First-principles data

HfSiO4 (I4_1/amd, No. 141), silicon-on-hafnium antisite (Si_Hf), charge +1, spin 1/2, about C1 symmetry, nucleus: Si with 4 O at 1.57 to 1.67 Å, 1.67 Å from the atom with the most spin
functional: r²SCAN on HSE06 geometries
remark: a lower, rearranged state exists
spin density integrated over the atom's Voronoi cell: -0.017 electrons